First-principles data

Q: What does r2SCAN+U shifted to the HSE06 gap give for UCaNa2Cl8 in P2/m?
A: The onset of direct absorption at 1 per μm is 3.82 eV, the computed onset above band gap is 0.59 eV, the onset of direct absorption at 10 per μm is 5.27 eV, the direct absorption at 589 nm is 0.00 per μm and the efficiency of an ideal solar cell 0.5 μm thick by direct absorption is 0.4 %.

Task: estimate the r2SCAN result for PbAsF5 in P1.
Answer: electron density of states mass 2.3 m_e, effective density of conduction states at 300 K 8.6e+19 per cm³, distance to the next conduction band 0.58 eV, hole mass 2.5 m_e, hole density of states mass 4.7 m_e and effective density of valence states at 300 K 2.5e+20 per cm³

Q: What does r2SCAN give for Ni4HfSc3 in I4/mmm?
A: The nearest neighbours (Hf–Ni) is 2.70 Å and the nearest neighbours (Sc–Ni) is 2.70 Å.

Task: estimate the r2SCAN+rVV10 result for C6H10N8O5 in P-1.
Answer: distance to the next valence band 0.02 eV